Computed values

Calculations on Ti6Co4CuAg (I4/mmm) with rVV10 yield a net moment of 0.34 μB/atom.

Calculations on B2 IrAl (under biaxial strain of +2.25% in the (110) plane, other dimensions fixed) with MACE-MPA-0 (machine-learned potential) (remark: without LO-TO splitting) yield a top optical phonon of 232 cm-1.